First-principles data

r2SCAN with HSE06 band edges predicts that a Fe atom occupying a Ga lattice site in Ga3AlP4 (P-43m, no. 215) has a (0/1-) defect level above the top of the valence band of 1.04 eV, a (0/1-) defect level below the bottom of the conduction band of 1.25 eV, a (1-/2-) defect level above the top of the valence band of 2.17 eV and a (1-/2-) defect level below the bottom of the conduction band of 0.12 eV.
r2SCAN with HSE06 band edges predicts that Si on Ga's site in Ga8As7P (F-43m) (site 16e at 0.13 0.13 0.13, in the growth that favours it most) has a formation energy with the Fermi level at midgap of 0.33 eV.
HSE06 hybrid DFT gives a N atom occupying a S lattice site in spinel ZnSc2S4 a (1+/1-) defect level above the top of the valence band of 0.38 eV and a (1+/1-) defect level below the bottom of the conduction band of 1.19 eV.
r2SCAN with HSE06 band edges predicts that Ba on La's site in Ba2LaSbO6 (R-3) has a PL FWHM (300 K, electron capture, initial charge 0) of 0.72 eV.
r2SCAN meta-GGA predicts that a random alloy of Hf0.5Cr0.5N (Fm-3m) has a site-averaged size of the atomic-sphere spin moment on chromium of 2.39 μB.
r2SCAN+U predicts that the (310) surface of HfVO4 (I41md) (ending in 2 O over O, O, HfV and 2 O, from the bulk band edges) has an E_vac − E_CBM of 5.06 eV.
r2SCAN meta-GGA gives a (10-11) slab of zirconium tin carbide MAX phase (P6_3/mmc, no. 194) (Zr termination above C) an E_vac − EF of 3.27 eV.
r2SCAN with HSE06 band edges gives a Pr atom occupying a Sn lattice site in BeSnP2 (I-42d, no. 122) (in the growth that favours it most) (remark: further charges may be stable) a formation energy with the Fermi level at midgap of 2.41 eV.
HSE06 hybrid DFT predicts that a complex of a C atom occupying a B lattice site and the B vacancy in boron nitride (F-43m, no. 216) (remark: v_B(-3) may not be converged) has an association energy (> 0 is attractive) for C_{B}^{•} + V_{B}′′′ → (C_{B}–V_{B})′′ of 2.38 eV.
DD-RSH-CAM predicts that a Se atom occupying a P lattice site in PtSi3P2 (P1, no. 1) (site 1a at 0.44 0.68 0.33) (remark: further charges may be stable) has a (1+/0) defect level above the top of the valence band of 0.79 eV and a (1+/0) defect level below the bottom of the conduction band of 0.01 eV.
r2SCAN meta-GGA predicts that the (110) surface of Ta2Au (P42/mnm) (ending in Ta6Au2 over TaAu2) has an E_vac − EF of 4.36 eV.
r2SCAN meta-GGA gives the neutral Si vacancy in gamma-pentaniobium trisilicide (Si-rich) an energy of formation with atoms fixed at their unrelaxed positions of 4.26 eV and a ΔM_tot of 0.0 μB.
r2SCAN with HSE06 band edges gives interstitial H in Sr2MgWO6 (I4/m) (in the growth that favours it most) (remark: further charges may be stable) an E_f(q = +1, EF = E_VBM) of -1.57 eV, an E_f(q = 0, EF = E_VBM) of 2.03 eV and an E_f(q = -1, EF = E_VBM) of 6.56 eV.
r2SCAN meta-GGA gives a (010) slab of barium tetraphosphate (P-1, no. 2) (half a plane of Ba termination above O) a mean surface energy γ of 0.57 J/m2, an occupied surface-state energy referenced to the valence band top of 0.37 eV and a mean tensile surface stress τ (in-plane average) of 0.3 N/m.
HSE06 hybrid DFT predicts that the (110) surface of monoclinic wolframite-type CuWO4 (P2/c) (ending in O over O, from the bulk band edges) has an E_vac − E_CBM of 5.75 eV.
r2SCAN meta-GGA predicts that a (20-1) slab of Sc5SiSe5 (C2/m, no. 12) (Sc2Se3 termination above Sc3SiSe2) has an E_vac − EF of 3.87 eV.